First-principles data

- Ac4Ir2S (space group R-3m): r2SCAN+rVV10 field gradient Vzz (S) -0.54 ×10²¹ V/m², field gradient's asymmetry (S) 0.00, quadrupole coupling size (S) 0.911 MHz, highest NQR line (S) 0.456 MHz
- Ca2YbSbBr3 (space group P4/mmm): r2SCAN+rVV10 calculated band gap 0.29 eV
- NiCoTeO6 (space group P42nm): r2SCAN+U energy above hull 48 meV/atom, density 6.27 g/cm³, formation energy with spin-orbit coupling -1.097 eV/atom
- C16H14N2O3S2 (space group P-1): r2SCAN+rVV10 shifted to the HSE06 gap onset of direct absorption at 1 per μm 3.57 eV, calculated onset above band gap 0.06 eV, onset of direct absorption at 10 per μm 3.62 eV, direct absorption at 589 nm 0.00 per μm, efficiency of an ideal solar cell 0.5 μm thick by direct absorption 1.0 %
- thiospinel Ni2CoS4: DFT (r2SCAN) field gradient's asymmetry (S) 0.00, quadrupole coupling size (S) 0.926 MHz, highest NQR line (S) 0.463 MHz
- Ca8PdAu2 (space group C2/m): DFT (r2SCAN) states at the Fermi level per eV per atom of its element (Ca 3d) 0.46, states at the Fermi level per eV per atom of its element (Pd 4d) 0.044, states at the Fermi level per eV per atom of its element (Au 5d) 0.026
- SrPt3Ag2 (space group P6/mmm): DFT (r2SCAN) (remark: metallic, and in good metals electrons carry most of the heat) electronic thermal conductivity by Wiedemann Franz at 300 K (PBEsol) 48 W/(m K), bulk over shear modulus 2.34, longitudinal sound speed 4.05 km/s, transverse sound speed 2.11 km/s, mean sound speed 2.36 km/s, Debye temperature 261 K, minimum lattice thermal conductivity 0.63 W/(m K)
- Ca3YbN2I2 (space group P3m1): DFT (r2SCAN) nearest neighbours (Yb–N) 2.46 Å, nearest neighbours (Ca–N) 2.48 Å, nearest neighbours (Yb–I) 3.23 Å, nearest neighbours (Ca–I) 3.26 Å
- CsNb3SBr7 (space group P21/c): r2SCAN+rVV10 nearest neighbours (Nb–S) 2.37 Å, nearest neighbours (Nb–Br) 2.58 Å, nearest neighbours (Cs–Br) 3.55 Å
- Na4Ni5O10 (space group P-1): r2SCAN+U largest spin moment within a sphere 1.66 μB
- BaMnCl6 (space group C2/c): hybrid DFT (HSE06) calculated band gap 1.91 eV
- ordered K1.5Na0.5NO3 (space group P-3m1): DFT (r2SCAN) electron mass (in the ab plane) 12 m_e, electron mass (along c) 6.5 m_e
- ScCuSi (space group P21/m): DFT (r2SCAN) mean Bader basin volume (Sc) 10.9 Å³, mean Bader basin volume (Cu) 14.8 Å³, mean Bader basin volume (Si) 20.7 Å³
- Ni2Rh7Ir2 (space group P-1): DFT (r2SCAN) elastic constant (C45) -23.0 GPa, elastic constant (C46) 16.0 GPa, elastic constant (C56) -5.0 GPa
- Cs4Mo5O15(P2O7) (space group C2221): DFT (r2SCAN) electron density of states mass 7.5 m_e, effective density of conduction states at 300 K 5.1e+20 per cm³, distance to the next conduction band 0.00 eV, hole density of states mass 13 m_e, effective density of valence states at 300 K 1.1e+21 per cm³, distance to the next valence band 0.00 eV
- LaTiRh (space group P4/nmm): DFT (r2SCAN) permittivity at 633 nm (ε1) 5.6, permittivity at 633 nm (ε2) 17